Computed values

[PET-MAD-S 1.6 (machine-learned potential)] Y2PtPd3In2 [P3m1], Pb substituting for In (next to 6 Pd), 1 in 8: substitution energy = 0.48 eV
[HSE06] Al3P2Sb [P-4m2, no. 115], neutral Sb antisite on the Al site (site 4 of 4), 48-atom cell: calculated largest spacing between adjacent energy levels near the Fermi level = 0.433 eV, calculated E_LUMO − E_HOMO = 0.000 eV
[PBEsol+D3(BJ)] BiCa2LaO6 (11-20) surface [R-3, no. 148], 6.0 Å film: calculated direct band gap = 1.622 eV
[HSE06] Ba2Rh3PdSb4 [C222], As substituting for Sb (site 2 of 3), 1 in 12: substitution energy = 0.12 eV
[vdW-DF3-opt2] Bi2S3 (0001) surface [R-3c, no. 167], 9.3 Å film (remark: doubtful: it includes the strain energy of another functional's geometry): γ_surf = 0.47 J/m^2
[PBEsol+D3(BJ)] Ca2LiNSe [P4/mmm, no. 123], N-site C, 1 in 8 (remark: doubtful: it includes the strain energy of another functional's geometry): substitution energy = 4.76 eV
[r2SCAN] In7Sn2 [P-31m, no. 162], Sn-site Pb, 1 in 6: substitution energy = -0.18 eV
[r2SCAN] AuGaZr [Pnma, no. 62]: formation energy per atom = -0.67 eV per atom